aluminium nitride, O–S complex (O_{N}–S_{N}), charge +1, spin 1/2, about C1 symmetry, nucleus: Al with 4 N at 1.87 to 1.89 Å, 5.01 Å from the atom with the most spin | DD-PBE0 on HSE06 geometries (remark: this charge is never the stable one) | ²⁷Al quadrupolar coupling constant 1.58 MHz | site spin magnetisation (Voronoi-cell integration) 0.011 electrons
corundum (aluminium oxide), vanadium-on-Al substitution, charge +1, spin 1/2, about C1 symmetry, nucleus: Al with 6 O at 1.84 to 1.98 Å, 3.55 Å from the atom with the most spin | r²SCAN on HSE06 geometries | ²⁷Al quadrupolar coupling constant 2.36 MHz | site spin magnetisation (Voronoi-cell integration) 0.004 electrons